DFT results

* monoclinic Nb2WSeS5 [Cm]: GFN1-xTB (tight binding) (remark: doubtful: it includes the strain energy of another functional's geometry) ΔE_mix vs. C2/m Nb2WSe6 and C2/m Nb2WS6 -8.632 meV per atom